Simulation summary

With r2SCAN+rVV10, we obtain for monoclinic Rb2ZrTe3 (C2/c, #15) a field gradient Vzz (Rb) of 3.52 ×10²¹ V/m², a field gradient's asymmetry (Rb) of 0.24, a quadrupole coupling size (Rb) of 11.4 MHz, a highest NQR line (Rb) of 5.73 MHz, a field gradient Vzz (Zr) of -2.52 ×10²¹ V/m² and a field gradient's asymmetry (Zr) of 0.32.
Calculations on Hf2ZrInC (P4/mmm) with r²SCAN yield a field gradient Vzz (C) of 0.08 ×10²¹ V/m² and a field gradient's asymmetry (C) of 0.00.
Calculations on hexagonal SrAg2Al (P63/mmc, #194) with r²SCAN yield a field gradient Vzz (Sr) of -5.15 ×10²¹ V/m², a field gradient's asymmetry (Sr) of 0.00, a quadrupole coupling size (Sr) of 38.0 MHz, a highest NQR line (Sr) of 6.33 MHz, a field gradient Vzz (Ag) of 11.6 ×10²¹ V/m² and a field gradient's asymmetry (Ag) of 0.00.
With r²SCAN, we obtain for Cu3PSe4 (Pmn21) a field gradient Vzz (P) of 0.25 ×10²¹ V/m² and a field gradient's asymmetry (P) of 0.21.
With r²SCAN, we obtain for tetragonal Ti4TaZn5 (P4/mmm, #123) a field gradient Vzz (Ta) of 20.3 ×10²¹ V/m², a field gradient's asymmetry (Ta) of 0.00, a quadrupole coupling size (Ta) of 1553 MHz and a highest NQR line (Ta) of 333 MHz.
With r²SCAN, we obtain for lithium niobate-type magnesium metatitanate a field gradient Vzz (Mg) of 0.60 ×10²¹ V/m², a field gradient's asymmetry (Mg) of 0.00, a quadrupole coupling size (Mg) of 2.86 MHz, a highest NQR line (Mg) of 0.859 MHz, a field gradient Vzz (Ti) of 2.70 ×10²¹ V/m² and a field gradient's asymmetry (Ti) of 0.00.
Calculations on tetragonal Ag2MgSnSe4 (I-4, #82) with r2SCAN+rVV10 yield a field gradient Vzz (Se) of 27.7 ×10²¹ V/m² and a field gradient's asymmetry (Se) of 0.07.
Calculations on Rb2HgPdI6 (I4/mmm) with r2SCAN+rVV10 yield a field gradient Vzz (Rb) of -0.36 ×10²¹ V/m², a field gradient's asymmetry (Rb) of 0.00, a quadrupole coupling size (Rb) of 1.17 MHz and a highest NQR line (Rb) of 0.584 MHz.
Calculations on trigonal MgCdSeS (P3m1, #156) with r2SCAN+rVV10 yield a field gradient Vzz (Se) of 8.12 ×10²¹ V/m², a field gradient's asymmetry (Se) of 0.00, a field gradient Vzz (S) of -3.71 ×10²¹ V/m², a field gradient's asymmetry (S) of 0.00, a quadrupole coupling size (S) of 6.23 MHz and a highest NQR line (S) of 3.12 MHz.
With r²SCAN, we obtain for tetragonal V5Mo4Al (P4/mmm, #123) a field gradient Vzz (Al) of -1.41 ×10²¹ V/m², a field gradient's asymmetry (Al) of 0.00, a quadrupole coupling size (Al) of 5.01 MHz and a highest NQR line (Al) of 1.50 MHz.
With r²SCAN, we obtain for monoclinic La3RhSn3 (C2/m, #12) a field gradient Vzz (Rh) of 6.71 ×10²¹ V/m² and a field gradient's asymmetry (Rh) of 0.05.
Calculations on CsUO2(SeO3)Cl (P21/c) with r²SCAN yield a field gradient Vzz (Cs) of -4.15 ×10²¹ V/m², a field gradient's asymmetry (Cs) of 0.50, a quadrupole coupling size (Cs) of 0.344 MHz, a highest NQR line (Cs) of 0.072 MHz, a field gradient Vzz (U) of 88.3 ×10²¹ V/m² and a field gradient's asymmetry (U) of 0.28.
Calculations on trigonal CsTlUCl6 (P-31c, #163) with r2SCAN+U yield a field gradient Vzz (Cs) of 3.28 ×10²¹ V/m², a field gradient's asymmetry (Cs) of 0.00, a quadrupole coupling size (Cs) of 0.272 MHz, a highest NQR line (Cs) of 0.058 MHz, a field gradient Vzz (Tl) of 8.14 ×10²¹ V/m² and a field gradient's asymmetry (Tl) of 0.00.
Calculations on monoclinic FeNi4Ir2 (C2/m, #12) with r²SCAN yield a field gradient Vzz (Fe) of -3.71 ×10²¹ V/m² and a field gradient's asymmetry (Fe) of 0.97.
Calculations on rhombohedral Ce5Mn2B6 (R-3m, #166) with r²SCAN yield a field gradient Vzz (Mn) of 2.06 ×10²¹ V/m², a field gradient's asymmetry (Mn) of 0.00, a quadrupole coupling size (Mn) of 16.4 MHz, a highest NQR line (Mn) of 4.92 MHz, a field gradient Vzz (B) of 0.50 ×10²¹ V/m² and a field gradient's asymmetry (B) of 0.12.
With r²SCAN, we obtain for Ba3CaSb2O9 (P-3m1) a field gradient Vzz (Ca) of -1.39 ×10²¹ V/m², a field gradient's asymmetry (Ca) of 0.00, a quadrupole coupling size (Ca) of 1.37 MHz, a highest NQR line (Ca) of 0.294 MHz, a field gradient Vzz (Sb) of 6.94 ×10²¹ V/m² and a field gradient's asymmetry (Sb) of 0.00.
Calculations on triclinic copper(II) hexafluoroantimonate (P-1, #2) with r2SCAN+U+rVV10 yield a field gradient Vzz (Cu) of 30.1 ×10²¹ V/m², a field gradient's asymmetry (Cu) of 0.29, a quadrupole coupling size (Cu) of 160 MHz, a highest NQR line (Cu) of 81.0 MHz, a field gradient Vzz (Sb) of 5.57 ×10²¹ V/m² and a field gradient's asymmetry (Sb) of 0.25.
Calculations on TlHgScBr6 (P312) with r2SCAN+rVV10 yield a field gradient Vzz (Tl) of -1.24 ×10²¹ V/m², a field gradient's asymmetry (Tl) of 0.00, a field gradient Vzz (Sc) of -0.36 ×10²¹ V/m², a field gradient's asymmetry (Sc) of 0.00, a quadrupole coupling size (Sc) of 1.92 MHz and a highest NQR line (Sc) of 0.412 MHz.
With r²SCAN, we obtain for tetragonal Y2Pt4Zn3Al (P-4m2, #115) a field gradient Vzz (Y) of 3.39 ×10²¹ V/m², a field gradient's asymmetry (Y) of 0.20, a field gradient Vzz (Al) of -0.91 ×10²¹ V/m², a field gradient's asymmetry (Al) of 0.00, a quadrupole coupling size (Al) of 3.21 MHz and a highest NQR line (Al) of 0.963 MHz.
With r²SCAN, we obtain for monoclinic Sr2PdPt2 (C2/c, #15) a field gradient Vzz (Sr) of 5.72 ×10²¹ V/m², a field gradient's asymmetry (Sr) of 0.65, a quadrupole coupling size (Sr) of 42.2 MHz, a highest NQR line (Sr) of 6.79 MHz, a field gradient Vzz (Pd) of -7.11 ×10²¹ V/m² and a field gradient's asymmetry (Pd) of 0.26.
With r2SCAN+U+rVV10, we obtain for orthorhombic K2VBr4 (Cmmm, #65) a field gradient Vzz (K) of -2.03 ×10²¹ V/m², a field gradient's asymmetry (K) of 0.03, a quadrupole coupling size (K) of 2.96 MHz, a highest NQR line (K) of 1.48 MHz, a field gradient Vzz (V) of -1.15 ×10²¹ V/m² and a field gradient's asymmetry (V) of 0.56.
Calculations on orthorhombic Sc3CoCu (Fmmm, #69) with r²SCAN yield a field gradient Vzz (Co) of -1.55 ×10²¹ V/m², a field gradient's asymmetry (Co) of 0.46, a quadrupole coupling size (Co) of 15.8 MHz, a highest NQR line (Co) of 3.31 MHz, a field gradient Vzz (Cu) of 1.18 ×10²¹ V/m² and a field gradient's asymmetry (Cu) of 0.88.
Calculations on monoclinic NaCeAgS3 (P21/m, #11) with r²SCAN yield a field gradient Vzz (Ce) of 7.97 ×10²¹ V/m² and a field gradient's asymmetry (Ce) of 0.37.
With r²SCAN, we obtain for orthorhombic CeRhSi (Pnma, #62) a field gradient Vzz (Rh) of -2.14 ×10²¹ V/m², a field gradient's asymmetry (Rh) of 0.65, a field gradient Vzz (Si) of -2.11 ×10²¹ V/m² and a field gradient's asymmetry (Si) of 0.50.
With r²SCAN, we obtain for cubic CaRh4As12 (Im-3, #204) a field gradient Vzz (Ca) of 0.00 ×10²¹ V/m², a field gradient Vzz (Rh) of -1.01 ×10²¹ V/m², a field gradient's asymmetry (Rh) of 0.00, a field gradient Vzz (As) of -11.7 ×10²¹ V/m², a field gradient's asymmetry (As) of 0.39 and a quadrupole coupling size (As) of 87.7 MHz.
Calculations on trigonal Bi3TeCl7 (P3m1, #156) with r2SCAN+rVV10 yield a field gradient Vzz (Bi) of -50.1 ×10²¹ V/m², a field gradient's asymmetry (Bi) of 0.02, a quadrupole coupling size (Bi) of 512 MHz, a highest NQR line (Bi) of 85.3 MHz, a field gradient Vzz (Te) of 6.41 ×10²¹ V/m² and a field gradient's asymmetry (Te) of 0.00.
With r²SCAN, we obtain for orthorhombic Cu2CdGeTe2S2 (Fmm2, #42) a field gradient Vzz (Ge) of -2.33 ×10²¹ V/m², a field gradient's asymmetry (Ge) of 0.92, a quadrupole coupling size (Ge) of 11.0 MHz, a highest NQR line (Ge) of 1.71 MHz, a field gradient Vzz (Te) of 45.8 ×10²¹ V/m² and a field gradient's asymmetry (Te) of 0.58.
With r2SCAN+rVV10, we obtain for tetragonal BaAgAuSb2 (I-4m2, #119) a field gradient Vzz (Sb) of 27.3 ×10²¹ V/m², a field gradient's asymmetry (Sb) of 0.67, a quadrupole coupling size (Sb) of 359 MHz and a highest NQR line (Sb) of 100 MHz.
With r²SCAN, we obtain for ZrTiSbAs (P-3m1) a field gradient Vzz (Zr) of -1.89 ×10²¹ V/m², a field gradient's asymmetry (Zr) of 0.00, a quadrupole coupling size (Zr) of 8.06 MHz, a highest NQR line (Zr) of 2.42 MHz, a field gradient Vzz (Ti) of -1.26 ×10²¹ V/m² and a field gradient's asymmetry (Ti) of 0.00.
Calculations on tetragonal chromium monoboride with r²SCAN yield a field gradient Vzz (Cr) of -0.92 ×10²¹ V/m², a field gradient's asymmetry (Cr) of 0.80, a quadrupole coupling size (Cr) of 3.33 MHz, a highest NQR line (Cr) of 1.83 MHz, a field gradient Vzz (B) of -0.07 ×10²¹ V/m² and a field gradient's asymmetry (B) of 0.40.
Calculations on tetragonal Ca2YIn2 (P4/mbm, #127) with r²SCAN yield a field gradient Vzz (In) of 16.4 ×10²¹ V/m², a field gradient's asymmetry (In) of 0.84, a quadrupole coupling size (In) of 305 MHz and a highest NQR line (In) of 47.8 MHz.
With r²SCAN, we obtain for tetragonal Y2Rh5InGa2 (P4/mbm, #127) a field gradient Vzz (Ga) of -4.11 ×10²¹ V/m², a field gradient's asymmetry (Ga) of 0.15, a quadrupole coupling size (Ga) of 17.0 MHz and a highest NQR line (Ga) of 8.53 MHz.